Simulation summary

MoZn3O6 (R3), -1% biaxial strain parallel to (0001) by r2SCAN meta-GGA -> length of lattice vector a 5.131 Å, cell parameter along the c axis 13.98 Å, D_calc 6.066 g/cm^3, nearest-neighbor distance averaged over all atoms 1.893 Å, smallest first-neighbour distance of molybdenum 1.817 Å, longest Mo–X distance (X = first-shell neighbor) 1.817 Å